DFT results

crystal  functional  remark  relative stability of substitutional S (energy above the lowest-energy S state there) [eV]  energy of the S_Rh–V_Rh pair relative to the most stable S state there [eV]  energy penalty for S as an interstitial or interstitialcy relative to its most stable state there [eV]
S diffusion along the Σ3(111)[1-10] symmetric tilt GB in fcc Rh  PBEsol  the same calculation in r2SCAN missed its lab check  0.00  1.20  1.12